p(2×2)-O/Ir(111) (0.25 ML, fcc hollow), N atom (bonded to H and 2 C, and to Ir of the surface) of intact adsorbed pyrrole, coverage 0.98 per nm² by PBEsol ΔSCF on r2SCAN+rVV10 geometries (remark: not checked against measurements; a bond of the surface opens) → core-level N 1s binding-energy shift (relative to N bonded to H and 2 C in gaseous pyrrole, after adding the adsorbate-free surface's work function) -0.89 eV
bare Pnma-NiSi(010) (shortest cell edge along b), O atom (bonded to 2 Si of the surface) of adsorbed atomic O, coverage 0.89 per nm² by PBEsol ΔSCF on r2SCAN+rVV10 geometries (remark: not checked against measurements; the thin slab distorts; the surface is metastable, as it has a lower form; a bond of the surface opens) → O 1s binding energy shift relative to O bonded to 2 H in gas-phase H₂O, with the work function of the adsorbate-free surface added -4.62 eV